We ran optPBE-vdW on PdCu4Au2 (P-4m2) and found that its DOS within ~0.4 eV of EF is 0.282 states/eV per atom. When Y2PtNi3Si4 (P-4m2) is calculated with HSE06 hybrid DFT, the DOS within ~0.4 eV of EF is 0.351 states/eV per atom. We ran r2SCAN meta-GGA on the neutral point defect V_Te (site 1 of 2) in Sc6Ge2PTe3 (C2/m) (36-site supercell) and found that its DOS within ~0.4 eV of EF is 0.348 states/eV per atom. We ran GGA-PBEsol on the neutral point defect V_Cu (site 3 of 3) in CoNi3Cu4 (Cmm2) (32-site supercell) and found that its DOS within ~0.4 eV of EF is 1.111 states/eV per atom, its spin polarization near the Fermi level is -52.45 %, its total spin magnetic moment of the cell is 11.16 μ_B and its max. atomic spin moment ms is 1.688 μ_B. We ran DFT-LDA on Zr6CN5 (C2/m) and found that its DOS within ~0.4 eV of EF is 0.291 states/eV per atom. When the point defect Sr_La in CaLa3Bi4 (Pm-3m) (1 out of 12) is calculated with GGA-PBEsol, the DOS within ~0.4 eV of EF is 0.799 states/eV per atom. We ran r2SCAN+SOC on BaMo6Te8 (R-3) (remark: doubtful: the average over energy may be far from the value at the Fermi level itself, and can even change the other way) and found that its DOS within ~0.4 eV of EF is 0.319 states/eV per atom. When the neutral point defect V_Co in MnCoGe (P31m) (27-site supercell) is calculated with GGA-PBEsol, the DOS within ~0.4 eV of EF is 0.669 states/eV per atom, the spin polarization near the Fermi level is -17.48 %, the total spin magnetic moment of the cell is 33.05 μ_B and the max. atomic spin moment ms is 3.134 μ_B. When the point defect Bi_Te (site 6 of 7) in Nb2W2SeTe7 (P3m1) (1 out of 21) is calculated with HSE12s, the DOS within ~0.4 eV of EF is 0.387 states/eV per atom. When YGaAl2 (P4/mmm) is calculated with HSE06 hybrid DFT, the DOS within ~0.4 eV of EF is 0.299 states/eV per atom. We ran GGA-PBEsol on V2Se3 (P-1) (remark: not the ground state) and found that its DOS within ~0.4 eV of EF is 0.633 states/eV per atom, its spin polarization near the Fermi level is 10.77 % and its max. atomic spin moment ms is 1.510 μ_B. When Sc2HfIr9 (P4/mmm) is calculated with optB88-vdW, the DOS within ~0.4 eV of EF is 0.887 states/eV per atom. We ran HSE06 hybrid DFT on a neutral Sn-on-Mg antisite (13-fold site) in Mg6CoSn2 (P-62m) (27-atom cell) and found that its DOS within ~0.4 eV of EF is 0.309 states/eV per atom, its spin polarization near the Fermi level is -0.01 % and its max. atomic spin moment ms is 1.763 μ_B. We ran OFR2 on the point defect In_Al (site 1 of 6) in RhCu3Al6 (P3m1) (1 out of 18) and found that its DOS within ~0.4 eV of EF is 0.195 states/eV per atom. We ran GGA-PBEsol on the neutral point defect Co_Ir in CoIrF6 (R-3) (32-site supercell) and found that its DOS within ~0.4 eV of EF is 0.834 states/eV per atom, its spin polarization near the Fermi level is -56.83 %, its total spin magnetic moment of the cell is 19.83 μ_B and its max. atomic spin moment ms is 2.956 μ_B. When TiV2NiSi2 (R-3m) is calculated with SG4, the DOS within ~0.4 eV of EF is 1.078 states/eV per atom. When Mn substituting for V in V2MoB6 (P6/mmm) (1 in 6) is calculated with GGA-PBEsol, the DOS within ~0.4 eV of EF is 0.430 states/eV per atom, the spin polarization near the Fermi level is 2.89 %, the total spin magnetic moment of the cell is 2.24 μ_B and the max. atomic spin moment ms is 2.105 μ_B. We ran GGA-PBEsol on the point defect Pd_Ni in HfNi4Au (F-43m) (1 out of 16) and found that its DOS within ~0.4 eV of EF is 0.734 states/eV per atom. We ran HSE06 hybrid DFT on Y8As4P3S (R-3m) and found that its DOS within ~0.4 eV of EF is 0.147 states/eV per atom. We ran LAK on Ge substituting for Si (next to 2 Pd, 2 Si and 4 Ti) in ZrTi2PdSi4 (Pm) (6.25% Ge) and found that its DOS within ~0.4 eV of EF is 0.439 states/eV per atom. When Ti2SnN (P6_3/mmc) is calculated with AM05, the DOS within ~0.4 eV of EF is 0.660 states/eV per atom. We ran r2SCAN+D3(BJ) on the point defect Ta_Hf in HfSnSe2Te2 (P-3m1) (1 out of 4) and found that its DOS within ~0.4 eV of EF is 0.234 states/eV per atom. We ran DFT-LDA on Cu2CdSnBi2 (P-4m2) (remark: doubtful) and found that its DOS within ~0.4 eV of EF is 0.357 states/eV per atom. When Ir2PtNiAl4 (P4mm) is calculated with r2SCAN+rVV10, the DOS within ~0.4 eV of EF is 0.269 states/eV per atom. We ran r2SCAN meta-GGA on PtNi6Ge (P-6m2) and found that its DOS within ~0.4 eV of EF is 1.063 states/eV per atom, its spin polarization near the Fermi level is -56.59 % and its max. atomic spin moment ms is 0.602 μ_B. When the neutral point defect V_Ta (8-fold site) in Ta3W4 (I4/mmm) (35-site supercell) is calculated with r2SCAN+SOC, the DOS within ~0.4 eV of EF is 0.688 states/eV per atom. We ran optPBE-vdW on Sn4As3Se (Cmmm) and found that its DOS within ~0.4 eV of EF is 0.451 states/eV per atom. When Ta2WAl (P4/mmm) is calculated with vdW-DF3-opt1, the DOS within ~0.4 eV of EF is 0.605 states/eV per atom. We ran GGA-PBEsol on the neutral point defect V_Au in NaAuGe (Imm2) (24-site supercell) and found that its DOS within ~0.4 eV of EF is 0.296 states/eV per atom. When Ge3SiC4 (Pm) is calculated with GFN1-xTB (tight binding) (remark: doubtful: it relaxed to a cell whose proportions differ from the given one's by over 8%), the DOS within ~0.4 eV of EF is 0.243 states/eV per atom. When a neutral O interstitial in Ti2Sn (I4/mmm) (27-atom cell) is calculated with r2SCAN meta-GGA, the DOS within ~0.4 eV of EF is 0.838 states/eV per atom. When WCo (P-1) is calculated with optPBE-vdW, the DOS within ~0.4 eV of EF is 0.914 states/eV per atom.